Formula, System, Functional, Remark, "Shortest bond distance from the La atom, to a neighboring O [angstrom]", Lanthanum Bader charge [e]
La substituting for Ru in a Ru(0001)/a-Al2O3/Ru(0001) stack, "interface 1, electrode-side interfacial plane, coordination 1 O + 9 Ru, 10.5×10^13 cm^-2", r²SCAN, one site in one model, 2.200, 1.43